Crystal	System	Functional	Bond length from Te to the ligand's phosphoryl O [Å]	Shortest bond length from Te to hydroxide [Å]	Longest bond length from Te to hydroxide [Å]
neutral complex [Te(H2PO4)(OH)3] in water	seesaw, singlet, ligand bound by 1 phosphoryl O, protonated at phosphoryl O ×2; ligand, in any protonation state: phosphate	B3LYP-D4/C-PCM with no outer waters	2.201	1.970	1.999